Computed values

Compound & Space group & Theory & Result \\
\hline
C14H18BrNO3 & P-1 & r²SCAN+rVV10 & electrons per atom (filled shells, N 2p) 3.8; band centre from the valence band top (filled shells, N 2p) -5.36 eV; electrons per atom (filled shells, Br 4p) 5.1; band centre from the valence band top (filled shells, Br 4p) -3.05 eV \\
Sn4Zn4Y3 & Immm & DFT-r2SCAN & electrons per atom (filled shells, Sn 5p) 3.5; band centre from the Fermi level (filled shells, Sn 5p) -3.30 eV \\
C14H17BrN2 & P21 & r²SCAN+rVV10 & electrons per atom (filled shells, C 2p) 2.9; band centre from the valence band top (filled shells, C 2p) -4.58 eV; electrons per atom (filled shells, H 1s) 0.6; band centre from the valence band top (filled shells, H 1s) -5.80 eV; electrons per atom (filled shells, N 2p) 4.0; band centre from the valence band top (filled shells, N 2p) -5.80 eV \\
Pd12AgSn3 & P4/mmm & DFT-r2SCAN & electrons per atom (filled shells, Sn 5p) 2.4; band centre from the Fermi level (filled shells, Sn 5p) -4.23 eV \\
FeCoPdPt & I-4m2 & DFT-r2SCAN & electrons per atom (filled shells, Fe 3d) 6.5; band centre from the Fermi level (filled shells, Fe 3d) -3.62 eV; electrons per atom (filled shells, Co 3d) 7.7; band centre from the Fermi level (filled shells, Co 3d) -2.52 eV; electrons per atom (filled shells, Pd 4d) 9.3; band centre from the Fermi level (filled shells, Pd 4d) -3.53 eV \\
MgGdCsS3 & Cmcm & r²SCAN+rVV10 & electrons per atom (filled shells, Cs 5p) 6.0; band centre from the valence band top (filled shells, Cs 5p) -7.35 eV; electrons per atom (filled shells, Gd 5d) 1.8; electrons per atom (filled shells, Gd 4f) 7.1; band centre from the valence band top (filled shells, Gd 4f) -3.73 eV; electrons per atom (filled shells, S 3p) 5.1 \\
AgSe6I2 & P-1 & r²SCAN+rVV10 & electrons per atom (filled shells, Ag 4d) 9.7; band centre from the Fermi level (filled shells, Ag 4d) -3.91 eV; electrons per atom (filled shells, Se 4p) 4.0; electrons per atom (filled shells, I 5p) 5.4; band centre from the Fermi level (filled shells, I 5p) -1.86 eV \\
CdPd2Sc & Fm-3m & DFT-r2SCAN & electrons per atom (filled shells, Sc 3d) 1.7; band centre from the Fermi level (filled shells, Sc 3d) -2.52 eV; electrons per atom (filled shells, Pd 4d) 9.4; band centre from the Fermi level (filled shells, Pd 4d) -3.24 eV; electrons per atom (filled shells, Cd 4d) 9.9; band centre from the Fermi level (filled shells, Cd 4d) -9.01 eV \\